First-principles data

Crystal; Space group; Case; Method; Remark; Result
LaF2I; R-3m; -; LDA; -; calculated energy band gap 2.87 eV
BaIr; R-3m; external pressure of 8 GPa; r2SCAN; doubtful; magnetic moment 0.00 μ_B/atom
RbKSe5; Cm; -; r2SCAN; without LO-TO splitting; highest Γ-point phonon frequency 263 cm⁻¹
RhAl2In; I-4m2; -; HISS; -; "DOS within ~0.2 eV of E_F 0.396 states/eV per atom; average band velocity magnitude at E_F 4.487 10⁵ m/s"